First-principles data

r²SCAN run on MnZnAl (I4mm, #107) finished: largest atom-resolved magnetic moment = 3.33 Bohr magnetons, spontaneous magnetization = 0.00 T, magnitude of the spin polarization at the Fermi level = 0.0 %, energy of the lowest non-ferromagnetic order relative to the ferromagnetic state = -29.3 meV per magnetic atom
r2SCAN+rVV10 run on RbSnSb (P63mc) finished: mass per unit volume = 4.73 g/cm³, decomposition energy ΔEd (compound minus competing phases) = -39 meV/atom, cohesive energy per atom = 2.79 eV/atom